crystal  symmetry  theory  result
HgAsP  P1  DFT (r2SCAN)  G 16.0 GPa; Young's modulus E 41.1 GPa; Poisson's ratio 0.29; theoretical density 7.06 g/cm³; bulk modulus 31.4 GPa; universal anisotropy index (5G_V/GR + KV/KR − 6) 2.1
Ce3Cs4Te8Th  No. 166  r2SCAN+rVV10  saturation magnetisation μ_0M_s 0.022 T; spin polarization at EF 23 %
CuAu-I ordered In0.5Ga0.5As  -  r2SCAN+rVV10  me* (∥ ab) 0.032 mₑ; electron m* (∥ c) 0.045 mₑ
Cu3Mo2O8(OH)2  P-1  r2SCAN+U  saturation magnetisation μ_0M_s 0.17 T